DFT results

Cleavage on the (100) plane of Mo2C (space group Pbcn) (ζ-Fe2N structure, a < c < b, split atomic plane distributed over both halves, C outermost on each face) was studied in r²SCAN, where its constrained (uniaxial-strain) modulus M normal to the plane equals 484 GPa.